{"compound": "ScAlN2", "space_group": "P4/mmm, No. 123", "method": "HSE06 hybrid DFT", "calculated smallest direct gap [eV]": 1.864}